compound, case, functional, remark, result
additional magnesium atom in the amorphous Ti47N33O20 matrix, "largest-void insertion with ionic relaxation, mean of the per-site values", r2SCAN meta-GGA, this method missed its lab check; a learned potential made the glass; the glass settled further at some sites; other atoms move most in some hops; single hops understate the barrier to diffusion, "single-hop diffusion barrier, easiest hop 1.18 eV; solution energy at the transition state of the lowest-barrier hop (bulk Mg reference) 1.10 eV"
an extra Re atom in amorphous Zr41Si11N48, "relaxed from the largest voids, mean over sites", r2SCAN meta-GGA, this method missed its lab check; a learned potential made the glass; some hops don't start from their lowest state; single hops understate the barrier to diffusion, "single-hop diffusion barrier, easiest hop 1.31 eV; solution energy at the transition state of the lowest-barrier hop (bulk Re reference) 3.04 eV"
additional potassium atom in the amorphous TiN matrix, "largest-void insertion with ionic relaxation, mean of the per-site values", PBEsol on r²SCAN geometries, the same calculation in r2SCAN missed its lab check; a learned potential made the glass; the glass settled further at some sites; single hops understate the barrier to diffusion, "single-hop diffusion barrier, easiest hop 2.42 eV"
additional magnesium atom in the amorphous Ti35Al15N50 matrix, "largest-void insertion with ionic relaxation, mean of the per-site values", RPBE on r²SCAN geometries, the same calculation in r2SCAN missed its lab check; a learned potential made the glass; single hops understate the barrier to diffusion, "single-hop diffusion barrier, easiest hop 1.43 eV"
additional silicon atom in the amorphous W50Si20N30 matrix, "largest-void insertion with ionic relaxation, mean of the per-site values", PBEsol on r²SCAN geometries, the same calculation in r2SCAN missed its lab check; a learned potential made the glass; the glass settled further at some sites; some hops don't start from their lowest state; single hops understate the barrier to diffusion, "single-hop diffusion barrier, easiest hop 0.86 eV; solution energy at the transition state of the lowest-barrier hop (bulk Si reference) 1.10 eV"
an extra B atom in amorphous Ru37Ta37N26, "relaxed from the largest voids, mean over sites", r2SCAN meta-GGA, this method missed its lab check; a learned potential made the glass; some hops end in hardly any well; single hops understate the barrier to diffusion, "single-hop diffusion barrier, easiest hop 1.22 eV; solution energy at the transition state of the lowest-barrier hop (bulk B reference) 1.42 eV"
an extra P atom in amorphous Ni60Nb40, "relaxed from the largest voids, mean over sites", PBEsol on r²SCAN geometries, the same calculation in r2SCAN missed its lab check; a learned potential made the glass; single hops understate the barrier to diffusion, "single-hop diffusion barrier, easiest hop 1.11 eV"
additional beryllium atom in the amorphous WSi2 matrix, "largest-void insertion with ionic relaxation, mean of the per-site values", r2SCAN meta-GGA, this method missed its lab check; a learned potential made the glass; the glass settled further at some sites; single hops understate the barrier to diffusion, "single-hop diffusion barrier, easiest hop 0.73 eV; solution energy at the transition state of the lowest-barrier hop (bulk Be reference) 0.71 eV"